compound, space group, case, theory, lowest optical phonon at the zone centre (negative if imaginary) [cm⁻¹]
TiVMn₄, "P-3m1, no. 164", -, SevenNet-0 (machine-learned potential), 78.20
CaIr2Al7, I4/mmm, -, PBEsol, 82.94
CrTa₄NbB₆, "P2/m, no. 10", -, PBEsol, 134.2
LiHg2TlSe4, I-42m, -, PBEsol, 25.31
Pt₇Pd, "Fm-3m, no. 225", -, EAM (force field), 69.72
AgCuAu₃Sn₃, "P3m1, no. 156", -, PET-OMat-S (machine-learned potential), 41.06
Hf₂Ni₃CuGa₂, "P3m1, no. 156", -, PET-OMat-S (machine-learned potential), 91.76
C2H4O2SSe, Pc, at 4.5 GPa, HSE06+D3(BJ), 42.76